Crystal & Space group & System & Theory & Remark & Result \\
\hline
SiH2F2/W(110) adsorption system & - & - & rev-vdW-DF2 & - & shortest bond from adsorbate Si to surface W 2.56 Å; shortest bond from adsorbate H to surface W 1.82 Å; F-Si bond length within the adsorbate 1.62 Å; Si-H bond length within the adsorbate 1.74 Å \\
TaF5 adsorbed on Ir(111), with a quarter layer of O in fcc hollows (2×2) & - & coverage 0.98 per nm², intact & r²SCAN+rVV10 & a bond of the surface opens & net Bader charge on the adsorbate -0.16 e; work function change on adsorption 0.99 eV \\
O vacancy near the interface of SiO2 on polar 4H-SiC surfaces & - & 5.2 Å into the amorphous SiO2 from interface 1, the Si face, (0001), of 4H-SiC against SiO2, total charge 0, reaction: Si-Si + H2 → Si-H + H-Si & hybrid DFT (HSE06) & one path at one site in one model; not checked against measurements & energy of the initial state relative to the neutral site alone and H2 in the gas 0.14 eV; energy of the transition state relative to the neutral site alone and H2 in the gas 2.16 eV; energy of the final state relative to the neutral site alone and H2 in the gas -1.19 eV \\
gaseous CoCl2(NH2) & - & name: amidodichlorocobalt & ωB97X-D3(BJ) & - & Co-Cl distance (center to ligand) 2.112 Å; Co-N distance 1.814 Å; Cl-Co-Cl angle 126 degrees; Cl-Co-N angle 117 degrees \\
amorphous In-Zn oxide (In:Zn = 1:3) & - & O atom (bonded to 3 In and 1 Zn; 3.68 Å from the defect) at an O vacancy (charge +2; the missing O was bonded to 1 In and 3 Zn; nearest metals Zn at 2.0 Å, Zn at 2.3 Å, In at 2.6 Å, Zn at 2.7 Å and Zn at 3.3 Å) & LAK on r²SCAN geometries & such values missed their lab check; a learned potential made the glass & quadrupole coupling C_Q of ¹⁷O 3.46 MHz \\
Al8Mo3 & C2/m, no. 12 & point defect Mo_Al, 4i Wyckoff site of Al, closest atom Mo at a distance of 2.55 Å, unit cell with β = 101° & r²SCAN + defect scattering theory & not checked against measurements; only the initial slope, as a whole at.% may add far less; may not be converged with the cell's size & residual resistivity in the dilute limit (averaged over directions) 4930 μΩ cm per at.%; residual resistivity in the dilute limit (along a) 3200 μΩ cm per at.%; residual resistivity in the dilute limit (along b) 9000 μΩ cm per at.%; residual resistivity in the dilute limit (along c) 2850 μΩ cm per at.% \\
Si & Fd-3m, no. 227 & Si knock-on, PKA bonded to 4 Si, 144-atom supercell, T = 0 K, recoil about 3° off [221] and 19° from the direction to a bonded neighbor, impact parameter 0.8 Å with the Si atom 2.2 Å ahead, single trajectory at a PKA energy of 15.7 eV & r²SCAN molecular dynamics & - & potential energy over the perfect crystal's (at 37.65 fs) 7.95 eV; potential energy over the perfect crystal's (at 55.36 fs) 11.49 eV; potential energy over the perfect crystal's (at 86.27 fs) 13.62 eV \\
Sn in place of one Si atom 0.4 Å below the Si-terminated NbSi2(10-12) surface & - & - & rev-vdW-DF2 & this method missed its lab check on pure metals & substitution energy (Sn taken from solid α-Sn, Si returned to solid Si) -0.24 eV; segregation energy (from the like site 4.1 Å deep, negative if this site is favored) -1.70 eV \\
gaseous AlMe(CH2SiMe3) & - & name: methyl(trimethylsilylmethyl)aluminium & ωB97M-V//ωB97X-D3(BJ) & not checked against measurements & adiabatic electron affinity 1.09 eV \\
reaction 1/2 [NiCl2]2(g) + Si3H8(g) → NiSi2(s) + SiCl2(g) + 4 H2(g) & - & - & RPBE//rev-vdW-DF2 & this method missed its lab check, putting depositions too far uphill & electronic reaction energy -1.87 eV; reaction free energy with each gas at 1 bar (200 °C) -3.66 eV; reaction free energy with each gas at 1 bar (300 °C) -3.99 eV; reaction free energy with each gas at 1 bar (400 °C) -4.32 eV \\
amorphous In-Ga-Zn-O (In:Ga:Zn = 1:4:1) & - & Ga atom (neighbours O at 1.79, 1.89, 1.95, 2.04 and 2.18 Å; nearest metal Ga at 2.96 Å; 2.4 Å from the defect) at interstitial H (charge +1; as a hydroxyl; nearest metals Ga at 2.4 Å, Ga at 2.5 Å, Ga at 2.6 Å, Ga at 2.6 Å and In at 2.7 Å) & LAK on r²SCAN geometries & such values missed their lab check; a learned potential made the glass & quadrupole coupling C_Q of ⁷¹Ga -22.8 MHz; field-gradient asymmetry η 0.75 \\
isolated system of one neutral carbon atom and one neutral barium atom & - & energetically lowest electronic state obtained & scalar-relativistic r²SCAN & - & highest occupied orbital energy (0.15 Å apart) -1.58 eV; highest occupied orbital energy (0.2 Å apart) -1.76 eV; highest occupied orbital energy (0.25 Å apart) -1.52 eV; highest occupied orbital energy (0.3 Å apart) -3.18 eV; highest occupied orbital energy (0.35 Å apart) -3.36 eV; highest occupied orbital energy (0.4 Å apart) -3.43 eV \\
intermediate of the GaF2(H2O)-OGa(OH)2(H2O) + HCl reaction (Ga2O3 cluster model, Ga–O cleavage, in water) & - & 3 further explicit waters, etchant at 1 mol/L, its parts already together, a path on which the metal first binds the new group; at this point: with the bond whole and a new group other than water on the metal & B3LYP-D4/C-PCM & - & Ga-O distance (bond to the leaving group) 1.867 Å; Ga-Cl distance (new bond) 2.180 Å; angle between the new bond and the bond to the leaving group 113 degrees \\
rocksalt MgO with 4 Mg replaced by Be in a supercell of 16 formula units & - & pseudomorphic (111) film on NbN, one SQS supercell, P1 symmetry & DFT-PBEsol & not checked against measurements; the rock-salt cell is probably only metastable; the rock-salt cell is far from its ideal form; for one orientation of the dopants & strain energy relative to the stress-free cell 36.6 meV per formula unit; mean in-plane stress (positive if tensile) -1.6 GPa; imposed biaxial strain (positive if tensile) 4.94 % \\
substrate-free brookite-type TiO2 film ((001) orientation, 6 cation layers) & - & indexed using lattice parameters 9.2, 5.4 and 5.1 Å, applied biaxial strain of +2%, nothing adsorbed & one-shot HSE06 on r²SCAN+rVV10 orbitals and geometries & not checked against measurements; these methods wrongly put other TiO2 phases below rutile & energy relative to the bulk rutile (P42/mnm) phase without strain 208.8 meV per cation; energy of the equally strained crystal that it was cut from relative to the bulk rutile (P42/mnm) phase without strain -13.3 meV per cation \\
CF3C(O)2CHC(O)CFO adsorbed on Cu(111) & - & - & RPBE//rev-vdW-DF2 & the same calculation in rev-vdW-DF2 missed its lab check & formation energy (against H2O(g), CH4(g), HF(g) and H2(g)) 13.29 eV \\
hydrogenated amorphous silicon carbon nitride (SiCN:H) with 39 at.% H (model composition Si36N22C28H54) & - & reaction Si-CH3 + HCl → Si-Cl + CH4 of one molecule with one Si-CH3 bond, at one 1.87 Å bond picked for a low transition state and for a low product, with the attacked Si bonded to 2 N and 2 C, and the leaving C to 3 H and 1 Si at angles of 110°, 111° and 113° to the bond & transition-state theory on r²SCAN+rVV10 & not checked against measurements; the glass is a bond-switching model; the highest of 2 saddles; no tunnelling or back reaction & log10 of the prefactor in s⁻¹ (including the zero-point term, 25 °C) 13.6; log10 of the rate constant in s⁻¹ (once the molecule is beside the bond, 400 °C) 7.8; log10 of the rate per bond in s⁻¹ (in equilibrium with the gas at 1 bar, 400 °C) -0.2; log10 of the prefactor in s⁻¹ (including the zero-point term, 400 °C) 13.1; log10 of the rate constant in s⁻¹ (once the molecule is beside the bond, 900 °C) 9.9; log10 of the rate per bond in s⁻¹ (in equilibrium with the gas at 1 bar, 900 °C) 2.5 \\
the reaction cyclo[CH2CH2CH2CH2CH2CH2CHCH]* → cyclo[CH2CH2CH2CHCH2CH2CHCH]* + H* on Rh(111) & - & - & optB88-vdW//rev-vdW-DF2 & not checked against measurements & reaction energy (each species adsorbed separately) 0.36 eV \\
gas-phase dissociative electron attachment e⁻ + Hf(NMe2)2(NEtMe) → Hf(NMe2)2⁻ + NEtMe & - & - & PBE0-D3(BJ)//ωB97X-D3(BJ) & not checked against measurements & thermochemical threshold energy at 0 K 3.64 eV \\
MoSi2 & I4/mmm, no. 139 & (103) cleavage, C11b crystal, both fracture surfaces (Mo+Si)-terminated, layer spacing 2.00 Å at the cleavage plane & RPBE on rescaled r²SCAN geometries & not checked against measurements; may be of another magnetic state & relaxed work of separation (both faces together, in the 1×1 cell) 4.20 J/m²; rigid work of separation (both faces together, unrelaxed) 4.41 J/m²; peak traction (in rigid separation, estimated at r2SCAN's peak opening) 39.3 GPa \\
gas-phase dissociation Zn(tBu) → Zn + tBu & - & - & ωB97M-V//ωB97X-D3(BJ) & not checked against measurements & bond dissociation energy at 0 K 0.20 eV \\
wurtzite ZnO & P63mc & In on Zn's site next to a vacancy of Zn, charge +1, spin 1, about Cs symmetry, nucleus: Zn with 4 O at 1.93 to 2.02 Å, 2.02 Å from the atom with the most spin, mean of 2 alike & hybrid DFT (HSE06) & the isotropic part lacks core polarization & isotropic ⁶⁷Zn hyperfine coupling a -8.90 MHz; axial ⁶⁷Zn hyperfine coupling b (A∥ = a + 2b) 1.08 MHz \\
excess Mo atom dissolved in porous OSG (SiCOH) at two methyl groups per three Si & - & +1 charge state, average over supercells & DFT (r2SCAN) & the glass is a bond-switching model & Bader charge of Mo (at the start of migration) 1.49 e; net spin moment (at the start of migration) 3 μB; distance from Mo to its nearest atom (at the start of migration) 1.69 Å; strain energy of the glass (at the start of migration) 5.89 eV \\
aqueous scission of the silicon–oxygen bond in SiF3-OSi(OH)2F (a molecular model for SiO2) by HF in the presence of H3O⁺ & - & 3 additional explicit water molecules, 1 M preassociated etchant, associative pathway & ωB97M-V/SMD//B3LYP-D4 & this method missed its lab check & Gibbs energy of the reactant complex relative to the separated reactants (25 °C) 23.7 kJ/mol; Gibbs energy of the first transition state relative to the separated reactants (Si-F forms and H transfer, 25 °C) 41.1 kJ/mol; Gibbs energy of the first intermediate relative to the separated reactants (adduct, 25 °C) 16.6 kJ/mol; Gibbs energy of the second transition state relative to the separated reactants (Si-O forms, 25 °C) 40.6 kJ/mol; Gibbs energy of the second intermediate relative to the separated reactants (adduct, 25 °C) 31.7 kJ/mol; Gibbs energy of the third intermediate relative to the separated reactants (adduct, 25 °C) 24.6 kJ/mol \\